Computed values

Ba2Ca2ZnCdS6 (Amm2); GGA-PBEsol (remark: doubtful: the cell and its end members may not have kept one structure); mixing enthalpy with respect to Cmcm BaCaZnS3 and Cmcm BaCaCdS3: 2.018 meV/atom